First-principles data

SmOBr [P4/nmm] by r2SCAN+rVV10 => nearest neighbours (Sm–O) 2.29 Å, nearest neighbours (Sm–Br) 3.20 Å